Computed values

At the DFT-LDA level, Zn substituting for Ag in Ag2HgO4 [I41/a] (1 in 8) shows a total spin magnetic moment of the cell of 0.985 μ_B and a maximum site-projected spin moment of 0.211 μ_B.
According to BEEF-vdW, the point defect Fe(Zn) (site 1 of 3) in Hg₂Zn₃Se₅ [Cm, #8] (1 in 9) (remark: doubtful: the moment doesn't fit the electron count, so bands are partly filled on this k-mesh) has a total spin magnetic moment of the cell of 4.222 μ_B and a maximum site-projected spin moment of 3.350 μ_B.
According to r2SCAN+rVV10, the point defect Cu(Sn) in LN-type ZnSnO₃ (1 in 8) has a total spin magnetic moment of the cell of 3 μ_B and a maximum site-projected spin moment of 1.023 μ_B.
According to DFT (r2SCAN), the point defect Cd(Na) in Na₂Ba₂UO₂S₄ [P1̄, #2] (25% Cd) has a total spin magnetic moment of the cell of 1 μ_B and a maximum site-projected spin moment of 0.838 μ_B.
According to vdW-DF-cx, Al substituting for Si in SiSTe [P-1] (1 in 12) (remark: doubtful) has a total spin magnetic moment of the cell of 0.246 μ_B and a maximum site-projected spin moment of 0.073 μ_B.
At the DFT (r2SCAN) level, the point defect Sb(S) in stannite Cu₂ZnSiS₄ (1 in 16) (remark: doubtful) shows a total spin magnetic moment of the cell of 0.333 μ_B and a maximum site-projected spin moment of 0.054 μ_B.
At the PBEsol+U level, the point defect Ca(In) in wolframite-type InVO₄ [P2/c, #13] (1 in 4) shows a total spin magnetic moment of the cell of 1 μ_B and a maximum site-projected spin moment of 0.203 μ_B.
At the DFT (PBEsol) level, the neutral point defect v(Bi) in Mg₂AlBiO₆ [R3, #146] (40-atom cell) shows a total spin magnetic moment of the cell of 5 μ_B and a maximum site-projected spin moment of 0.607 μ_B.
At the DFT (PBEsol) level, the neutral point defect v(Se) (next to 2 Ti and 1 Zr) in a sheet of ZrTi₃Se₈ (36-atom cell) (remark: doubtful: the moment doesn't fit the electron count, so bands are partly filled on this k-mesh) shows a total spin magnetic moment of the cell of 0.503 μ_B and a maximum site-projected spin moment of 0.098 μ_B.
According to r2SCAN+D3(BJ), Sn substituting for La (6-fold site) in La4Ti3O12 [R-3] (1 in 8) has a total spin magnetic moment of the cell of 1 μ_B and a maximum site-projected spin moment of 0.227 μ_B.
At the DFT (PBEsol) level, Ti substituting for In (site 1 of 2) in Ag2In2SiSe6 [Cc] (1 in 8) (remark: doubtful: the moment doesn't fit the electron count, so bands are partly filled on this k-mesh) shows a total spin magnetic moment of the cell of 0.889 μ_B and a maximum site-projected spin moment of 0.716 μ_B.
According to DFT (PBEsol), the point defect Hg(Ag) in Cs₄AgI₃ [Cmmm, #65] (1 in 4) has a total spin magnetic moment of the cell of 1 μ_B and a maximum site-projected spin moment of 0.264 μ_B.